With PBE, we obtain for KTcCuH9 [Amm2] a computed smallest valence-to-conduction band separation at the same k-point of 2.95 eV.
With r²SCAN+U, we obtain for Fe3Cr2F15 [C2/c] a computed smallest valence-to-conduction band separation at the same k-point of 2.67 eV.